First-principles data

Crystal; Space group; Functional; Remark; Mixing energy relative to BaGa2Se4 and BaAl2Se4 in the Cccm structure [meV atom⁻¹]
GaAlBaSe4; Ama2, orthorhombic; LC-ωPBE; doubtful: it includes the strain energy of another functional's geometry; 0.787